First-principles data

With DFT (r2SCAN), we obtain for In2Pt5Pd5 [C2/m, no. 12] a hyperbolic spectral bandwidth Δ(ħω) of 0.00 eV and a mean imaginary part of the interband dielectric function from 800 to 2500 nm of 51.

Calculations on Ba2Au4Zn3Sn [P-4m2] with DFT (r2SCAN) yield a hyperbolic spectral bandwidth Δ(ħω) of 0.00 eV and a mean imaginary part of the interband dielectric function from 800 to 2500 nm of 45.

Calculations on TiNi5Zn2 [I4/mmm] with DFT (r2SCAN) yield a hyperbolic spectral bandwidth Δ(ħω) of 0.00 eV and a mean imaginary part of the interband dielectric function from 800 to 2500 nm of 41.

With DFT (r2SCAN), we obtain for GaCuLa [P63/mmc, no. 194] a hyperbolic spectral bandwidth Δ(ħω) of 0.00 eV and a mean imaginary part of the interband dielectric function from 800 to 2500 nm of 38.

With DFT (r2SCAN), we obtain for Mg3In4 [Cmmm] a hyperbolic spectral bandwidth Δ(ħω) of 0.00 eV and a mean imaginary part of the interband dielectric function from 800 to 2500 nm of 51.

Calculations on Sr2Au6AlSi [R-3m] with DFT (r2SCAN) yield a hyperbolic spectral bandwidth Δ(ħω) of 0.00 eV and a mean imaginary part of the interband dielectric function from 800 to 2500 nm of 35.

With DFT (r2SCAN), we obtain for La5Ir2AgIn2 [P4/mbm] a hyperbolic spectral bandwidth Δ(ħω) of 0.00 eV and a mean imaginary part of the interband dielectric function from 800 to 2500 nm of 43.

With DFT (r2SCAN), we obtain for WNb4Ta5 [P4/mmm, no. 123] a hyperbolic spectral bandwidth Δ(ħω) of 0.00 eV and a mean imaginary part of the interband dielectric function from 800 to 2500 nm of 13.